Crystal; Space group; Theory; Result
Pd(SO₄)₂; C2/m, #12; r²SCAN+rVV10; effective mass of holes in the c direction 2.8 m_e
Sr₃LuFeO₆; R3̄c, #167; r²SCAN+U; "ab-plane hole mass 29 m_e; effective mass of holes in the c direction 12 m_e"